Simulation summary

tetragonal In2Ga3As4Bi in I-4m2 was studied in SCAN+rVV10, where its ΔHf equals -0.22 eV/atom. TmBi2Se4Br in P4/mmm was studied in DFT (PBEsol), where its ΔHf equals -0.70 eV/atom. Ta3C2 in P4/mbm was studied in mBEEF, where its ΔHf equals -0.12 eV/atom. orthorhombic TiMoZnAl in Pmmm was studied in vdW-DF3-opt1 (remark: doubtful: it includes the strain energy of another functional's geometry), where its ΔHf equals -0.26 eV/atom. cubic CaPdAu4 in F-43m was studied in PET-OMAD-S (machine-learned potential), where its ΔHf equals -0.39 eV/atom. Within r²SCAN+D3(BJ), rhombohedral MgZn2Sc2O6 in R3m (remark: doubtful: it includes the strain energy of another functional's geometry) is found to have a ΔHf of -2.82 eV/atom. Within optB88-vdW, CaCl4 in P-1 is found to have a ΔHf of -1.72 eV/atom. orthorhombic AgHg2BSe4 in Pmn2_1 was studied in PET-MAD-S 1.6 (machine-learned potential), where its ΔHf equals -0.20 eV/atom. Within DFT (r2SCAN), tetragonal MgNa2SiSe4 in I-42m is found to have a ΔHf of -1.05 eV/atom. hexagonal Mg6PdIn2 in P-62m was studied in vdW-DF-cx, where its ΔHf equals -0.26 eV/atom. Within DFT (r2SCAN), monoclinic BaPbTi3O8 in Cm is found to have a ΔHf of -3.03 eV/atom. monoclinic Pd3PtIn4 in Pm was studied in PET-MAD-S 1.6 (machine-learned potential), where its ΔHf equals -0.58 eV/atom. tetragonal SrScSn in P4/nmm was studied in hybrid DFT (HSE06) (remark: doubtful: it includes the strain energy of another functional's geometry), where its ΔHf equals -0.62 eV/atom. monoclinic In2Ga5Sb4As3 in Cm was studied in DFT (PBEsol), where its ΔHf equals -0.15 eV/atom. monoclinic LaSeO3H in P2_1/m was studied in SevenNet-l3i5+D3(BJ) (machine-learned potential), where its ΔHf equals -1.58 eV/atom. Within hybrid DFT (HSE06), AlBNP in Pmc21 (remark: doubtful: it includes the strain energy of another functional's geometry) is found to have a ΔHf of -0.64 eV/atom.